Simulation summary

Task: estimate the r²SCAN result for HfMn3Co3Ru (R-3m).
Answer: largest atomic moment 3.33 μB, magnetisation 1.40 T, size of the spin polarisation at Fermi level 68 % and lead of parallel spins over the best other order 42 meV per magnetic atom

Task: estimate the r2SCAN+U+rVV10 result for Al2 Cs2 Lu1 Na1 O46 Si14 V8 (P1) (remark: the magnetic order is undecided).
Answer: largest atomic moment 1.55 μB, magnetisation 0.04 T and lead of parallel spins over the best other order -8 meV per magnetic atom

Task: estimate the PBEsol result for Fe1 Ni1 Si1 (Pnma) (remark: the magnetic order is undecided).
Answer: largest atomic moment 0.34 μB, magnetisation 0.00 T, size of the spin polarisation at Fermi level 0.00 % and lead of parallel spins over the best other order -1 meV per magnetic atom

Q: What does r2SCAN+U give for CrOsO4 (P2/c)?
A: The largest atomic moment is 2.30 μB and the magnetisation is 0.00 T.

Q: What does r2SCAN+rVV10 give for Mo1 Se4 Ta1 (Pmmn)?
A: The largest atomic moment is 0.35 μB, the magnetisation is 0.00 T and the lead of parallel spins over the best other order is -25.9 meV per magnetic atom.

Task: estimate the r²SCAN result for Ba4 Co1 S5 (P4/nmm).
Answer: largest atomic moment 2.19 μB, magnetisation 0.00 T, size of the spin polarisation at Fermi level 0.00 % and lead of parallel spins over the best other order -127 meV per magnetic atom

Task: estimate the r2SCAN+U result for Fe1 In1 Mg1 O4 (P2/m).
Answer: largest atomic moment 3.85 μB, magnetisation 0.00 T and lead of parallel spins over the best other order -98.1 meV per magnetic atom

Task: estimate the r²SCAN result for Co2 Fe1 Mg1 (R-3m).
Answer: largest atomic moment 2.89 μB, magnetisation 1.30 T, size of the spin polarisation at Fermi level 63 % and lead of parallel spins over the best other order 118 meV per magnetic atom

Q: What does r2SCAN+rVV10 give for Fe2Ge (Pbcm)?
A: The largest atomic moment is 2.77 μB, the magnetisation is 1.53 T, the size of the spin polarisation at Fermi level is 58 % and the lead of parallel spins over the best other order is 26 meV per magnetic atom.

Task: estimate the r²SCAN result for Mg3 Mn2 N4 (R-3m) (remark: the magnetic order is undecided).
Answer: largest atomic moment 2.58 μB, magnetisation 0.73 T, size of the spin polarisation at Fermi level 71 % and lead of parallel spins over the best other order 0.0 meV per magnetic atom

Task: estimate the r2SCAN+U result for La2 O5 V1 (P2_1/c) (remark: the magnetic order is undecided).
Answer: largest atomic moment 0.75 μB, magnetisation 0.00 T and lead of parallel spins over the best other order 0.0 meV per magnetic atom

Task: estimate the HSE06 result for Mn1 O6 Ru2 (P-31m) (remark: the magnetic order is undecided).
Answer: largest atomic moment 4.04 μB, magnetisation 0.12 T and lead of parallel spins over the best other order -209 meV per magnetic atom

Task: estimate the r2SCAN+rVV10 result for Cr1 Nb1 Ru1 Se6 (C222_1) (remark: the magnetic order is undecided).
Answer: largest atomic moment 2.39 μB, magnetisation 0.09 T and size of the spin polarisation at Fermi level 14 %

Q: What does r2SCAN+U give for Fe2 Mo2 O9 (Cmc2_1)?
A: The largest atomic moment is 3.67 μB, the magnetisation is 0.00 T and the lead of parallel spins over the best other order is -169 meV per magnetic atom.

Q: What does r2SCAN+U give for MnSi2B2O8 (Pnma) (remark: the magnetic order is undecided)?
A: The largest atomic moment is 4.37 μB, the magnetisation is 0.00 T and the lead of parallel spins over the best other order is 0.0 meV per magnetic atom.

Task: estimate the HSE06 result for F1 K1 Mn1 Mo1 O4 (C2/c).
Answer: largest atomic moment 4.17 μB, magnetisation 0.00 T and lead of parallel spins over the best other order -22 meV per magnetic atom

Task: estimate the r²SCAN result for LaZrO2 (P21212).
Answer: largest atomic moment 0.02 μB, magnetisation 0.01 T and size of the spin polarisation at Fermi level 10 %

Task: estimate the r²SCAN result for La2 Mn1 O2 P2 Ru1 (P-4m2) (remark: the magnetic order is undecided).
Answer: largest atomic moment 2.86 μB, magnetisation 0.18 T, size of the spin polarisation at Fermi level 27 % and lead of parallel spins over the best other order 0.0 meV per magnetic atom

Task: estimate the r²SCAN result for Be36 C30 Mg2 Ta8 V3 (P4/mmm).
Answer: largest atomic moment 0.91 μB, magnetisation 0.00 T and size of the spin polarisation at Fermi level 0.00 %

Q: What does r2SCAN+U give for Ba1 Fe4 O7 (P-31c)?
A: The largest atomic moment is 3.95 μB, the magnetisation is 0.00 T and the lead of parallel spins over the best other order is -280 meV per magnetic atom.

Q: What does r2SCAN+rVV10 give for Fe2CH4S3 (Cmcm)?
A: The largest atomic moment is 2.98 μB and the magnetisation is 0.00 T.

Task: estimate the r²SCAN result for H30 Li6 Mn5 Nb4 (Imm2) (remark: the magnetic order is undecided).
Answer: largest atomic moment 0.24 μB, magnetisation 0.04 T, size of the spin polarisation at Fermi level 87 % and lead of parallel spins over the best other order 1 meV per magnetic atom

Task: estimate the r2SCAN+U+rVV10 result for F2 O1 V1 (Pmma).
Answer: largest atomic moment 0.87 μB, magnetisation 0.00 T and lead of parallel spins over the best other order -17 meV per magnetic atom

Task: estimate the r²SCAN result for MoMnC (Fdd2).
Answer: largest atomic moment 2.89 μB, magnetisation 0.00 T, size of the spin polarisation at Fermi level 0.00 % and lead of parallel spins over the best other order -43 meV per magnetic atom

Q: What does r2SCAN+rVV10 give for Fe8 Nb1 Y1 Zr2 (P-4m2)?
A: The largest atomic moment is 2.51 μB, the magnetisation is 0.95 T and the size of the spin polarisation at Fermi level is 18 %.

Q: What does r²SCAN give for CaFeCoAl2 (I-4m2)?
A: The largest atomic moment is 2.69 μB, the magnetisation is 0.51 T, the size of the spin polarisation at Fermi level is 8 % and the lead of parallel spins over the best other order is 13 meV per magnetic atom.

Q: What does r²SCAN give for Cu1 Ir2 O5 (P2_1)?
A: The largest atomic moment is 0.51 μB, the magnetisation is 0.14 T, the size of the spin polarisation at Fermi level is 17 % and the lead of parallel spins over the best other order is 18 meV per magnetic atom.

Task: estimate the r²SCAN result for Tutton's salt Rb2Ni(SO4)2·6H2O (remark: the magnetic order is undecided).
Answer: largest atomic moment 1.70 μB, magnetisation 0.07 T and lead of parallel spins over the best other order 0.0 meV per magnetic atom

Task: estimate the r²SCAN result for Hf6N5 (P63/mcm) (remark: the magnetic order is undecided).
Answer: largest atomic moment 0.02 μB, magnetisation 0.03 T and size of the spin polarisation at Fermi level 16 %

Q: What does r²SCAN give for LiMnP (P4/nmm)?
A: The largest atomic moment is 3.83 μB, the magnetisation is 0.00 T and the lead of parallel spins over the best other order is -525.9 meV per magnetic atom.

Task: estimate the r2SCAN+rVV10 result for MgMnTe2 (P3m1).
Answer: largest atomic moment 4.37 μB, magnetisation 0.00 T and lead of parallel spins over the best other order -62 meV per magnetic atom

Task: estimate the r²SCAN result for Ce2 Mn1 Se4 (Pc).
Answer: largest atomic moment 4.18 μB and magnetisation 0.00 T